[DFT-HSE06] AlN, chromium interstitial defect: photoluminescence linewidth at 300 K for recombination of a valence-band hole with the defect in charge state +1 = 0.61 eV
[r2SCAN with HSE06 band edges] Ruddlesden-Popper Sr2SnO4 in I4/mmm, interstitial O: photoluminescence linewidth at 300 K for recombination of a valence-band hole with the defect in charge state -2 = 0.58 eV
[r2SCAN+rVV10 with HSE06 band edges] ZnBr2 in I41/acd, In on Zn's site: photoluminescence linewidth at 300 K for recombination of a valence-band hole with the defect in charge state 0 = 0.50 eV
[r2SCAN with HSE06 band edges] calcium ferrite-type MgAl2O4 in Pnma, O vacancy, site 4c at 0.09 0.25 0.57 (remark: further charges may be stable): photoluminescence linewidth at 300 K for recombination of a valence-band hole with the defect in charge state +1 = 0.91 eV
[r2SCAN+rVV10 with HSE06 band edges] zinc-blende MgSe in F-43m, Li on Mg's site (remark: further charges may be stable): emission linewidth at 300 K for electron capture by the 0 charge state = 0.48 eV
[r2SCAN with HSE06 band edges] scheelite-type CaMoO4 in I41/a, N on O's site (remark: further charges may be stable): emission linewidth at 300 K for electron capture by the 0 charge state = 0.65 eV
[r2SCAN with HSE06 band edges] VZn2BiO6 in P-1, missing bismuth atom: emission linewidth at 300 K for electron capture by the -2 charge state = 0.61 eV
[r2SCAN with HSE06 band edges] Mg3ZnO4 in Cmmm, O vacancy, site 4h at 0.25 0 0.5 (remark: further charges may be stable): photoluminescence linewidth at 300 K for recombination of a valence-band hole with the defect in charge state +1 = 0.64 eV
[r2SCAN with HSE06 band edges] BaSrMgSi2O7 in P21, Li on Sr's site (remark: further charges may be stable): emission linewidth at 300 K for electron capture by the 0 charge state = 0.76 eV
[r2SCAN with HSE06 band edges] pseudowollastonite-type BaGeO3, missing oxygen atom, Wyckoff position 8f (0.22, 0.41, 0.39) (remark: further charges may be stable): emission linewidth at 300 K for electron capture by the +1 charge state = 0.71 eV
[r2SCAN with HSE06 band edges] GaInZnO4 in R3m, arsenic interstitial defect: photoluminescence linewidth at 300 K for recombination of a valence-band hole with the defect in charge state +1 = 0.57 eV
[DFT-HSE06] CaFe2O4-type Y2SrO4, antisite strontium on the yttrium sublattice, Wyckoff site 4c, atomic coordinates 0.08, 0.25, 0.39 (remark: further charges may be stable): emission linewidth at 300 K for electron capture by the 0 charge state = 0.62 eV